When the reaction Hf-O + NH3 → Hf-NH2 + H-O of one molecule with one Hf-O bond in Hf2Si2O5N2 in non-crystalline form (unreacted molecule beside one Hf–O bond (2.02 Å, chosen for a low saddle-point energy), Hf under attack 6-fold coordinated by O, leaving O 2-fold by Hf at 104° to the bond) is calculated with r2SCAN+rVV10 (remark: a learned potential made the glass; other bonds change too), the Bader charge on the attacked Hf atom is 2.64 e, the net Bader charge on the departing O is -1.26 e, the QTAIM charge of the molecule's N atom is -1.41 e and the net atomic charge of the transferred H from Bader analysis is 0.52 e.
When the reaction Hf-O + HF → Hf-F + H-O of one molecule with one Hf-O bond in La2Hf2O7 in non-crystalline form (at one 2.03 Å bond picked for a low transition state, with the attacked Hf bonded to 6 O, and the leaving O to 1 Hf and 3 La at angles of 87°, 95° and 96° to the bond, before the molecule comes) is calculated with r2SCAN+rVV10 (remark: a learned potential made the glass), the Bader charge on the attacked Hf atom is 2.57 e and the net Bader charge on the departing O is -1.36 e.